r2SCAN shifted to the HSE06 gap predicts that intermetallic Fr$_{2}$Ga$_{3}$ [I4/mmm, No. 139] has a n$_{∞}$ of 4.30, an optical dielectric constant of 18.5, a refractive index n (λ = 589 nm) of 3.63, a birefringence in the long-wavelength limit of 0.299, a birefringence Δn at 589 nm of 0.428 and a direct-transition absorption onset at α = 1 × 10⁴ cm⁻¹ of 0.73 eV.
r2SCAN+rVV10 gives PdC$_{10}$N$_{2}$H$_{8}$I$_{2}$Cl$_{2}$ [P-1, No. 2] a mean atoms-in-molecules (AIM) basin volume for N of 11.8 Å³, a mean atoms-in-molecules (AIM) basin volume for H of 5.6 Å³, a mean atoms-in-molecules (AIM) basin volume for Pd of 17.9 Å³, a mean atoms-in-molecules (AIM) basin volume for C of 10.5 Å³, a mean atoms-in-molecules (AIM) basin volume for I of 41.0 Å³ and a mean atoms-in-molecules (AIM) basin volume for Cl of 30.4 Å³.
r²SCAN predicts that LaZn2PN4 [I-42m] has an effective mass of electrons of 0.35 m0.
r2SCAN+rVV10 gives Cs$_{2}$TlMg$_{2}$Br$_{7}$ (cesium thallium magnesium bromide) [I4/mmm, No. 139] a convex hull distance ΔE$_{hull}$ of 46 meV per atom, an energy of cohesion of 3.20 eV/atom, a density of 4.56 g/cm3 and a formation energy per atom including spin-orbit coupling of -1.683 eV/atom.
r²SCAN predicts that intermetallic TaNb$_{3}$Cr$_{8}$ [P3m1, No. 156] has a mean atomic volume of 13.8 A^3/atom.
r2SCAN+rVV10 gives CsSnBr$_{3}$ (cesium tin bromide) [P4/mbm, No. 127] a mean Bader charge on cesium atoms of 0.88 e, a mean Bader charge on tin atoms of 1.18 e and a mean Bader charge on bromine atoms of -0.69 e.
r²SCAN predicts that Ta2CrFe [Fm-3m] has a shear modulus G of 111 GPa, a Young's modulus of elasticity of 287 GPa, a Poisson's ratio (μ) of 0.29, a density of 13.7 g/cm3, a bulk modulus B of 232 GPa and a universal anisotropy index (5G_V/G$_{R}$ + K$_{V}$/K$_{R}$ − 6) of 0.48.
r2SCAN+rVV10 predicts that U$_{2}$H$_{2}$IBr$_{3}$ [P3m1, No. 156] has a ΔE to next VB (same spin) of 0.01 eV.